Simulation summary

Calculations on tin-119 Mössbauer spectra of Zn-In-Sn compound ZnIn6Sn2 in #12 with r2SCAN meta-GGA yield a Sn Mössbauer shift δ (w.r.t. CaSnO3 or SnO2) of 2.68 mm/s, a tin quadrupole splitting Δ of 0.47 mm/s, a Sn-site Vzz of -5.40 ×10²¹ V/m² and an asymmetry parameter of the electric field gradient at Sn of 0.52.